First-principles data

polar orthorhombic (Pca21) ZrO2 with Tm on 6.25% of the cation sites and compensating vacancies on 1.56% of the O sites (stress-free, one quasi-random Zr30Tm2O63 cell) was studied in r2SCAN+rVV10, where its effective number of nearest neighbors of Tm equals 6.4, its mean bond length of thulium atoms equals 2.241 Å, its effective number of nearest neighbors of Zr equals 6.6, its mean bond length of zirconium atoms equals 2.144 Å, its effective number of nearest neighbors of O equals 3.4 and its mean bond length of oxygen atoms equals 2.147 Å.